First-principles data

1. monoclinic ZrO₂ [P2₁/c], N dopant on an O site neighboring a F dopant on an O site (NO–FO), minimum-energy configuration at every charge state: HSE (remark: not checked against measurements) lowest principal value of the elastic dipole (positive if it expands the crystal) (charge 0) -0.1 eV, middle principal value of the elastic dipole (positive if it expands the crystal) (charge 0) 1.8 eV, highest principal value of the elastic dipole (positive if it expands the crystal) (charge 0) 5.1 eV
2. In-Zn-O in the amorphous phase (In:Zn at. ratio 1:3), O atom (bonded to 3 In and 1 Zn; 3.89 Å from the defect) at an O vacancy holding one H (charge +1; as H on metal; the missing O was bonded to 2 In and 2 Zn; nearest metals Zn at 1.8 Å, In at 2.2 Å, In at 2.4 Å, Zn at 2.6 Å and Zn at 3.0 Å): HSE06 on r2SCAN geometries (remark: such values missed their lab check; a learned potential made the glass; the sign means little, as η is near 1) quadrupole coupling C_Q of ¹⁷O -1.87 MHz
3. gaseous WCl3(NH2), name: amidotrichlorotungsten: ωB97M-V//ωB97X-D3(BJ) ground-state spin multiplicity 3
4. Al₃Ti [I4/mmm], F interstitial (Fᵢ), D0₂₂ phase: RPBE (remark: not checked against measurements) formation energy relative to that of F's most stable site (extreme Al-rich limit, where a native defect costs no energy) 1.17 eV, formation energy relative to that of F's most stable site (extreme Ti-rich limit, where a native defect costs no energy) 0.00 eV, formation energy relative to that of F's most stable site (chemical potentials midway between their two extremes) 0.27 eV
5. CrB-type MoB, monocrystalline with (110) top facet, current flow in the plane of that facet and normal to [001], zero surface specularity: r2SCAN + a Boltzmann size-effect model (remark: not checked against measurements; its bulk resistivity comes from a calculation that missed its lab check) thin-film resistivity at 295 K (5 nm thick) 20.5 μΩ cm, thin-film resistivity at 295 K (10 nm thick) 16.6 μΩ cm, thin-film resistivity at 295 K (20 nm thick) 14.6 μΩ cm
6. BuSH adsorbed on bare Ge(100), with buckled dimers (p(2×2)), coverage 0.78 per nm², intact: r2SCAN+rVV10 shortest bond from adsorbate S to surface Ge 2.47 Å, largest change in S-H bond length on adsorption 0.010 Å
7. interstitial oxygen at the commensurate Ru(0001)/Al₃Sc(111) interface, areal solute density 1/0.87 nm⁻², commensurate 3:13 surface cells, θ = 16.1°, ε(Ru) = 2.7%, 2.7%: RPBE (remark: not checked against measurements; an idealized interface, with no sites tried inside the Ru) segregation energy from an interstitial site in bulk Al3Sc (negative if bound) (most stable site) -0.46 eV
8. perovskite SrTiO3, (111) film clamped to the lattice of CaRuO3, space group P-1, pseudocubic axes a ≤ b ≤ c, single domain at 0 K and fixed strain: GGA-PBEsol (remark: the same calculation in r2SCAN+rVV10 missed its lab check; a very soft mode makes the permittivity uncertain normal to the film; functionals disagree over twofold along one direction; omits the quantum motion that keeps real SrTiO3 non-polar) lowest principal static permittivity 264, middle principal static permittivity 370, highest principal static permittivity 770
9. Cu(111) (clean surface), ordered monolayer of the sulfonic acid C4H10O3S (R-SO3H → RSO3* + ½ H2, R = butyl), areal density 3.64 nm⁻², 1-molecule supercell: optB88-vdW on rev-vdW-DF2 geometries (remark: not checked against measurements; noisy by about 0.05 eV) work function of the uncoated surface 5.08 eV
10. the gas-phase reaction HfCp2Me2 + NH3 → HfCp2Me(NH2) + CH4: r2SCAN-D4//PBE0-D3(BJ) (remark: not checked against measurements) reaction enthalpy at 298 K -111.2 kJ/mol
11. O-vacancy defect near the interface between SiO₂ and Si(001), 5.9 Å into the amorphous SiO2 from interface 1, total charge 0, reaction: Si-Si + HF → Si-F + H-Si: HISS (remark: one path at one site in one model; not checked against measurements) forward barrier 0.86 eV, reverse barrier 2.93 eV, reaction energy (final less initial state) -2.07 eV
12. gas-phase dissociative ionization e⁻ + NiF(dmamp) → Ni(dmamp)⁺ + F + 2 e⁻, dmamp: 1-dimethylamino-2-methyl-2-propoxo: B2GP-PLYP-D3(BJ)//ωB97X-D3(BJ) (remark: not checked against measurements) thermochemical threshold energy at 0 K 11.68 eV
13. gaseous SiH(NHMe), name: hydrido(methylamido)silicon: ωB97X-D3(BJ) Si-H distance (center to ligand) 1.528 Å, Si-N distance 1.705 Å, H-Si-N angle 94 degrees
14. Ta [Im3̄m], exchange of a solute Ag atom with a neighboring Ta vacancy, hop length 2.86 Å, hop vector (0.5, 0.5, 0.5) in units of the lattice vectors a, b, c: r2SCAN + a wind-force scattering model (remark: this method missed its lab check; the calculated sign isn't robust; its sign is often wrong in transition metals) electron-wind coefficient K, the wind's effective charge times the resistivity (negative if pushed along the electron flow) (current along the jump) 36 μΩ cm
15. gas-phase oxidative addition MoCp(CO)(NO) + H2O → MoHCp(OH)(CO)(NO): PBE0-D3(BJ)//ωB97X-D3(BJ) (ωB97X-V for some structures) (remark: the same calculation in ωB97M-V missed its lab check on activation energies) activation enthalpy at 298 K (from separated reactants, singlet path) -6.1 kJ/mol
16. bare (110) face of molybdenum, MoCl5 adsorbed on a full inhibitor layer of pinacolborane (bound by HBpin → BC6H12O2* + ½ H2; 2.6 per nm²), 1.54 nm² supercell: r2SCAN+rVV10 (remark: not checked against measurements; the adsorbed precursor is ionized, so this holds only at about one per cell) molecular adsorption energy (negative if bound) -2.23 eV
17. a free-standing (001) film of 4 cation layers cut from α-PbO2-type (Pbcn) SnO2, indexed on a 4.7 × 5.7 × 5.2 Å cell, bare: LDA on r2SCAN+rVV10 geometries (remark: not checked against measurements) energy of the crystal that it was cut from relative to the bulk rutile (P42/mnm) phase 36.8 meV per cation
18. hydroxylated anatase TiO2(001), with 4.7 terminal OH per nm², after adsorbing 4.7 HF per nm², 1.28 nm² cell: r2SCAN+rVV10 (remark: a rebuilt layer, which a real surface needn't reach; from a provisional projection) mean F-Ti ICOHP (added F bonded to 1 Ti) -5.16 eV, mean F-Ti bond order ICOBI (added F bonded to 1 Ti) 0.71
19. atomic O coadsorbed with acetylacetonate on Ir(111) (acac preadsorbed at 3.1 per nm²), 1.61 nm² cell, acac: acetylacetonate: r2SCAN+rVV10//rev-vdW-DF2 (remark: the same calculation in rev-vdW-DF2 missed its lab check on clean surfaces; the layer rearranges into a lower form than its reference; the search may have missed a lower arrangement of the layer; the clean surface's cell may differ in width) change in adsorption energy from the clean surface (positive if weaker) 0.10 eV
20. tetragonal BaTiO3 [P4mm], P on Ba's site: DD-RSH-CAM (remark: the perfect host is probably unstable at 0 K; this charge state isn't settled) distance from the P atom to its nearest neighbour, O (charge +3) 1.44 Å, displacement of the P atom from the lattice site (charge +3) 1.27 Å, distance from the P atom to its nearest neighbour, O (charge +1) 1.64 Å, displacement of the P atom from the lattice site (charge +1) 1.16 Å
21. amorphous In-Ga-Zn oxide (In:Ga:Zn = 3:2:1), O atom (bonded to 2 In, 1 Ga and 1 Zn; 3.28 Å from the defect) at an O vacancy (charge +2; the missing O was bonded to 2 In and 2 Ga; nearest metals In at 2.2 Å, Ga at 2.2 Å, Ga at 2.3 Å, In at 2.4 Å and In at 3.0 Å): r²SCAN (remark: such values missed their lab check; a learned potential made the glass; includes a lasting rearrangement of the glass; the sign means little, as η is near 1) quadrupole coupling C_Q of ¹⁷O 2.29 MHz, field-gradient asymmetry η 0.99
22. a-In–Ga–Zn–O with cation ratio In:Ga:Zn = 1:1:4, Ga atom (bonded to 4 O at 1.82 to 1.87 Å), quenched structure 1, no defects: r2SCAN with semicore states (remark: such values missed their lab check; a learned potential made the glass) quadrupole coupling C_Q of ⁷¹Ga -10.1 MHz
23. ion-pair production in the gas phase (e + TiCl₄(NH₃) → TiCl₃(NH₃)⁺ + Cl⁻ + e): r2SCAN-D4//ωB97X-D3(BJ) (remark: not checked against measurements) thermochemical threshold energy at 0 K 7.07 eV
24. B-doped wurtzite AlN (8.33% of cations replaced), dopants in full columns along [0001], monodomain state, Al₄₄B₄N₄₈ cell at its equilibrium lattice parameters: r²SCAN (remark: not checked against measurements) elastic constant C11 423 GPa, elastic constant C12 142 GPa, elastic constant C13 111 GPa, elastic constant C33 392 GPa, elastic constant C44 130 GPa
25. reaction SiO* → O* + Si* on Si-terminated tetragonal MoSi2(112) precovered with 14.5 O per nm², surface cell area 1.24 nm²: rev-vdW-DF2 (remark: not checked against measurements; the surface itself rearranges; the layer rearranges into a higher form than its reference, and a lower one may exist; the layer has a lower arrangement that the search missed; may include a further rebuilding of the surface) reaction energy (each species adsorbed separately) 1.03 eV
26. polar orthorhombic (space group No. 29, Pca2_1) Hf₀.₅Zr₀.₅O₂ containing W on 12.5% of cation sites and compensating cation-site vacancies on 6.25% of cation sites, zero stress, one Zr₁₄Hf₁₂W₄O₆₄ special quasirandom structure (SQS): HSE (remark: the polar phase is strongly distorted) mean static permittivity (at fixed strain) 27.2, static permittivity along the long axis a (at fixed strain) 23.6, static permittivity along b (at fixed strain) 26.1, static permittivity along the polar axis c (at fixed strain) 31.9
27. the gas-phase dissociation Ga(SiCl3)Cl2 → Ga(SiCl3)Cl + Cl: PBE0-D3(BJ)//ωB97X-D3(BJ) (remark: not checked against measurements) bond dissociation energy at 0 K 4.13 eV
28. amorphous InGaZnO4 (cooled at 270 K/ps), O atom (bonded to 2 In and 2 Zn at 1.98 to 2.13 Å), defect-free, quenched sample 4: r²SCAN (remark: such values missed their lab check; a learned potential made the glass) quadrupole coupling C_Q of ¹⁷O -1.21 MHz, field-gradient asymmetry η 0.74
29. MoO₂Cl₂ on bare NiSi(010), Miller indices referred to the Pnma cell with b as the short axis, not dissociated, surface concentration 0.89E14 cm-2: rev-vdW-DF2 (remark: not checked against measurements; may include a relaxation of the slab itself; the thin slab distorts; the surface is metastable, as it has a lower form) adsorption energy (negative if bound) -3.31 eV
30. molecular O₂ at an interstitial site in a-In-Zn-O (In:Zn atomic ratio 1:1), at a site beside a void where it rests at charge -1 as a superoxide ion, with O bonded to Zn at 1.99 Å, Zn at 2.09 Å, and O bonded to Zn at 2.32 Å, In at 2.41 Å, Fermi level at the conduction band minimum, against O2 gas: HSE (remark: a learned potential made the glass; not checked against measurements, and a related check on crystals missed; without dispersion; one site in one model; includes a lasting rearrangement of the glass) formation energy (charge -2) 0.53 eV
31. 2H-MoS₂ [P6₃/mmc], Bi dopant on a Mo site (BiMo): G0W0@r2SCAN + r2SCAN+rVV10 relaxation energies (remark: spin-orbit coupling matters here, and is left out; a charge may not be stable; a doubtful quasiparticle; not converged with the cell's size; not checked against measurements) transition level above valence band (-2/-3) 1.59 eV
32. SiCl₃F* dissociation to SiCl₃* + F* on Si-terminated PtSi(011) (cell axes ordered b < a < c): RPBE//rev-vdW-DF2 energy of the transition state relative to the gas-phase reactant 1.34 eV